Simulation summary

* SnGe3Se4 in Pm, -2% uniaxial strain along [100]: r2SCAN (remark: doubtful) hole mass (harmonic mean over directions) 0.373 m_e
* CaC2-type barium dioxide, +2% uniaxial deformation along [100], cell otherwise fixed: WC hole mass (harmonic mean over directions) 2.913 m_e, energy relative to the unstrained cell 2.467 meV/atom, uniaxial stress, positive in tension 2.663 GPa